Calculated properties

LaFeGa5 (P4/mmm) by HSE03 (remark: not the ground state; doubtful) => calculated band gap E$_g$ 0.00 eV
CaMg3Zn (I4mm) by r2SCAN => N(E) within ~0.2 eV of E$_F$ 0.570 states/eV per atom, direction-averaged ω$_p$ 6.481 eV, intraband plasma frequency ω$_p$ (E ∥ ab) 6.550 eV, free-carrier plasma energy in the c direction 6.340 eV, bulk resistivity × MFP, directional mean 10.36 10⁻¹⁶ Ω m², in-plane ρ$_0$ × λ (⊥ c) 10.27 10⁻¹⁶ Ω m²
rhombohedral Pb$_4$CdSTe$_4$ (No. 160) by r2SCAN => calculated band gap E$_g$ 0.80 eV
tetragonal CaRhSi$_3$ (No. 107) by PET-OMAD-S (machine-learned potential) => elastic stiffness c44 44.80 GPa, ν$_H$ 0.348, polycrystalline longitudinal sound velocity 5.775 km s⁻¹, polycrystalline shear wave velocity 2.786 km s⁻¹, Θ$_D$ (elastic) 363.7 K